Computed values

formula; symmetry; method; density [g/cm³]; energy above competing phases [meV/atom]; cohesive energy [eV/atom]; states at Fermi level [per eV per atom]
LaAgTl2; I4/mmm; r2SCAN; 10.25; 28; 3.10; 0.51